Calculated properties

formula	space group	system	method	surface energy [J/m²]
AgIn2AsS2	I-4m2	(001) surface	r2SCAN+rVV10	0.38